Computed values

Q: What does DFT-LDA give for the (100) surface plane of In4SbSe3 (I4/mmm) (14.7 Å thick layer) (remark: doubtful: it includes the strain energy of another functional's geometry)?
A: The surface energy is 0.44 J/m2.

Task: estimate the HISS result for the (11-20) surface plane of Zn2Hg2CdSe5 (R3m) (4.2 Å thick layer) (remark: doubtful: it includes the strain energy of another functional's geometry).
Answer: surface energy 0.21 J/m2

Task: estimate the LDA (VWN) result for the (110) surface of Zr2NbIn (P4/mmm) (5.0 Å film) (remark: doubtful: it includes the strain energy of another functional's geometry).
Answer: surface energy 1.76 J/m2

Task: estimate the GGA-PBEsol result for the (110) surface plane of AcOH (F-43m) (8.3 Å thick layer).
Answer: surface energy 0.74 J/m2

Task: estimate the SevenNet-l3i5 (machine-learned potential) result for the (100) surface plane of HfAsP (P4/nmm) (14.3 Å thick layer).
Answer: surface energy 1.46 J/m2

Task: estimate the HSEsol result for the (100) surface of NiCu (Pnma) (7.0 Å film) (remark: doubtful: it includes the strain energy of another functional's geometry).
Answer: surface energy 1.57 J/m2

Q: What does MS-B86bl give for the (11-20) surface plane of AuSrAs (P-6m2) (11.0 Å thick layer) (remark: doubtful: it includes the strain energy of another functional's geometry)?
A: The surface energy is 0.72 J/m2.

Task: estimate the GGA-PBEsol result for the (111) surface plane of vacancy-ordered double perovskite Cs2TeCl6 (Fm-3m) (18.1 Å thick layer).
Answer: surface energy 0.06 J/m2